Computed values

At the PBEsol+DMFT level, Co3Ir3Mo2 (Amm2) shows a theoretical Eg of 0.00 eV.
According to HSE06, the (110) surface of TiIr2In (P4/mmm) (10.5 Å film) has a theoretical Eg of 0.00 eV.
At the PBEsol level, Bi3Te4 (Cmmm) shows a theoretical Eg of 0.00 eV.
At the PBEsol level, a (0 0 1)-oriented Ni4Pd surface (C2/m) (10.6-Å-thick slab) shows a theoretical Eg of 0.00 eV.
According to HSE12, a (0 0 1)-oriented NiAgO2 surface (C2/c) (7.4-Å-thick slab) has a theoretical Eg of 1.55 eV.
At the HSE06 level, Al2GaIn3N6 (C2) shows a theoretical Eg of 2.19 eV.
At the r2SCAN+SOC level, the (001) surface of Ba2Au (Fd-3m) (9.9 Å film) shows a theoretical Eg of 0.00 eV.
At the rev-vdW-DF2 level, a sheet of Sn2S2SeTe (Pm) (2 layers) shows a theoretical Eg of 0.00 eV.
At the r2SCAN+SOC level, a (1 0 0)-oriented Sc5GeTe5 surface (C2/m) (12.1-Å-thick slab) shows a theoretical Eg of 0.00 eV.
At the HSE06 level, Ba4N2BrI (C2/m) shows a theoretical Eg of 1.99 eV.
At the vdW-DF3-opt1 level, a (11-20)-oriented Ga4InPAs4 surface (R3m) (8.1-Å-thick slab) shows a theoretical Eg of 1.06 eV.
At the r2SCAN level, a (11-20)-oriented Fe surface (P6/mmm) (5.7-Å-thick slab) shows a theoretical Eg of 0.00 eV. In experiments on bulk Fe (Im-3m), the band gap is 0 eV (a metal, no gap).
At the LDA level, Ag4Hf (I4/mmm) shows a theoretical Eg of 0.00 eV.
According to HSE06+D3(BJ), PtZrSe2Te2 (Cm) has a theoretical Eg of 0.00 eV.
At the HSE06 level, HgRbCsTe (P4_222) shows a theoretical Eg of 2.52 eV.
According to r2SCAN+rVV10+SOC, RhRuZrHf (F-43m) has a theoretical Eg of 0.00 eV.
At the GW (G0W0@HSE06) level, Ca2MgAsBi (Cmc2_1) shows a theoretical Eg of 1.66 eV.
At the HSE06 level, a (1 0 0)-oriented Ga3Sr2 surface (Fdd2) (13.0-Å-thick slab) shows a theoretical Eg of 0.00 eV.
At the HSE06 level, Ge4Zn2O4BrCl3 (P1) shows a theoretical Eg of 3.40 eV.
At the HLE17 level, ZnBeSe2 (Pmn2_1) shows a theoretical Eg of 3.18 eV.
According to r2SCAN+SOC, a (1 1 0)-oriented Mo3W6Nb2 surface (C2/m) (8.8-Å-thick slab) has a theoretical Eg of 0.00 eV.
At the HSE06 level, Al3InPAs3 (R3m) shows a theoretical Eg of 2.09 eV.
According to HSEsol, a (1 0 0)-oriented Zn4CdSeTe4 surface (Imm2) (6.4-Å-thick slab) has a theoretical Eg of 2.50 eV.
At the HSE06 level, PbSn3Ni8Yb4 (P4/mmm) shows a theoretical Eg of 0.00 eV.
At the r2SCAN level, the (100) surface of La3CoBi (I4/mcm) (3.7 Å film) shows a theoretical Eg of 0.00 eV.
According to r2SCAN+SOC, a (0 1 0)-oriented AcCN2F surface (P2_1/m) (8.2-Å-thick slab) has a theoretical Eg of 3.96 eV.
At the HSE06 level, Co2Hf3Sc2 (P-1) shows a theoretical Eg of 0.00 eV.
At the HSE06 level, a (1 1 0)-oriented inverse Heusler CoMn2Sb surface (6.3-Å-thick slab) shows a theoretical Eg of 0.00 eV.
At the sX-LDA level, a (11-20)-oriented CdCN2 surface (R-3m) (5.3-Å-thick slab) shows a theoretical Eg of 2.84 eV.
According to r2SCAN, SrMgPtGa2 (Imm2) has a theoretical Eg of 0.00 eV.
According to r2SCAN+D3(BJ)-ATM, the (100) surface of CaPd2Zn2 (I4/mmm) (4.1 Å film) has a theoretical Eg of 0.00 eV.
At the HSE06 level, the (110) surface of Nb3W2Mo (P4mm) (9.0 Å film) shows a theoretical Eg of 0.00 eV.